Q: What does r²SCAN+rVV10 give for K3H2Cl (space group P-3m1)?
A: The average electron effective mass is 0.55 m_0.

Task: estimate the HSE06+SOC result for hexagonal barium titanium trisulfide (space group P6_3/mmc).
Answer: average electron effective mass 0.22 m_0

Task: estimate the DFT-r2SCAN result for Nb2SmK3O8 (space group P-3m1).
Answer: average electron effective mass 1.10 m_0

Q: What does DFT-r2SCAN give for Sr2CN2ICl (space group Cm)?
A: The average electron effective mass is 0.48 m_0.

Task: estimate the DFT-r2SCAN result for Li2SiF6 (space group P321).
Answer: average electron effective mass 0.67 m_0

Q: What does r²SCAN+rVV10 give for BiPb2CsBr8 (space group P2/m)?
A: The average electron effective mass is 0.53 m_0.

Task: estimate the r²SCAN+rVV10 result for C10H9ClN2O6 (space group P-1).
Answer: average electron effective mass 21.00 m_0

Task: estimate the r²SCAN+rVV10 result for PrBr2Cl (space group P21/m).
Answer: average electron effective mass 1.30 m_0